Simulation summary

## Tl3Ni4InO14 (R-3m), (0001) surface, no spin
r2SCAN+U results
remark: may be polar
specific surface energy: 1.36 J/m^2